Calculated properties

| Formula | Case | Functional | Remark | Result |
|---|---|---|---|---|
| the aqueous cleavage of the Y-O bond of YF2(H2O)-OY(OH)2(H2O) (a cluster model of Y2O3) by F⁻ | 3 further explicit waters, etchant at 1 mol/L, a path on which the metal first binds the new group | PBE0-D3(BJ)/SMD//B3LYP-D4 | this method missed its lab check; the change with temperature is unreliable; the metal has fewer neighbors than in many solids, so may react far more easily than its film; the metal may hold too few waters; ωB97M-V's barriers on metals are below measured ones; forms with a further bridge, which can be much lower, were left out | base-10 logarithm of the per-bond Eyring rate in s⁻¹ at 80 °C and an etchant concentration of 1 mol L⁻¹ 7.6 |
| the aqueous cleavage of the Si-O bond of Si(OSiH3)3-OH (a cluster model of SiO2) by F⁻ | 3 further explicit waters, etchant at 1 mol/L, associative path | ωB97M-V/C-PCM//B3LYP-D4 | this method missed its lab check; the change with temperature is unreliable | base-10 logarithm of the per-bond Eyring rate in s⁻¹ at 80 °C and an etchant concentration of 1 mol L⁻¹ -2.3 |
| aqueous-phase H2PO4⁻ attack cleaving the Ti–N linkage of the Ti(OH)3-NHTi(OH)3 cluster representing an oxidized titanium nitride surface | 3 further explicit waters, etchant at 1 mol/L, a path on which the metal first binds the new group | r2SCAN-D4/SMD//B3LYP-D4 | this method missed its lab check; the change with temperature is unreliable; a lower path may exist; another path, with a much lower barrier, may be taken instead; the metal has fewer neighbors than in many solids, so may react far more easily than its film; the metal may hold too few waters; ωB97M-V's barriers on metals are below measured ones; forms with a further bridge, which can be much lower, were left out | base-10 logarithm of the per-bond Eyring rate in s⁻¹ at 80 °C and an etchant concentration of 1 mol L⁻¹ 8.5; base-10 logarithm of the per-bond Eyring rate in s⁻¹ at 160 °C and an etchant concentration of 1 mol L⁻¹ 9.6 |
| Si-Si bond oxidation by H2O2 with H3O⁺ ions in aqueous solution, SiH(SiH3)2-SiH3 cluster model of silicon | 3 further explicit waters, etchant at 1 mol/L, its parts already together, one-step oxidation | ωB97M-V/C-PCM//B3LYP-D4 | this method missed its lab check; the change with temperature is unreliable; another saddle is lower in this method | base-10 logarithm of the per-bond Eyring rate in s⁻¹ at 80 °C and a pre-associated etchant concentration of 1 mol L⁻¹ -10.5 |
| aqueous cleavage of the Si-Ge bond of Si(OH)2-Ge on an edge of a ten-atom cage cut from silicon and capped with H, as on a (100) face, with Si elsewhere (a cluster model of SiGe) by OH⁻ | 3 further explicit waters, etchant at 1 mol/L, associative path | LC-ωPBE-D3(BJ)/SMD//B3LYP-D4 | this method missed its lab check; the change with temperature is unreliable; ωB97M-V's barriers for Ge and SiGe are far above those from measured etch rates | base-10 logarithm of the per-bond Eyring rate in s⁻¹ at 80 °C and an etchant concentration of 1 mol L⁻¹ 2.8 |
| the aqueous cleavage of the Hf-O bond of Hf(OH)F2-OHf(OH)3 (a cluster model of HfO2) by water | 3 further explicit waters, in pure water, hydrolysis | ωB97M-V/C-PCM//B3LYP-D4 | this method missed its lab check; the change with temperature is unreliable; the metal has fewer neighbors than in many solids, so may react far more easily than its film; the metal may hold too few waters; ωB97M-V's barriers on metals are below measured ones; forms with a further bridge, which can be much lower, were left out | lg(k/s⁻¹) per bond from Eyring theory in pure H2O at 80 °C 1.9; lg(k/s⁻¹) per bond from Eyring theory in pure H2O at 160 °C 3.8 |
| aqueous-phase scission of the silicon–oxygen bond in Si(OSiH3)(OH)2-OSiH3 (a molecular model for SiO2) by H3PO4 | 1 further explicit water, etchant at 1 mol/L, associative path | PBE0-D3(BJ)/SMD//B3LYP-D4 | this method missed its lab check; the change with temperature is unreliable | base-10 logarithm of the per-bond Eyring rate in s⁻¹ at 80 °C and an etchant concentration of 1 mol L⁻¹ -0.3; base-10 logarithm of the per-bond Eyring rate in s⁻¹ at 160 °C and an etchant concentration of 1 mol L⁻¹ 0.1 |
| aqueous oxidation of the Si-Sb bond of SiH2(OH)-SbH2 (a cluster model of antimony-doped silicon) by H2O2 with HCl | 3 further explicit waters, etchant at 1 mol/L, its parts already together, multistep oxidation | PBE0-D3(BJ)/SMD//B3LYP-D4 | this method missed its lab check; the change with temperature is unreliable | base-10 logarithm of the per-bond Eyring rate in s⁻¹ at 80 °C and a pre-associated etchant concentration of 1 mol L⁻¹ -0.2 |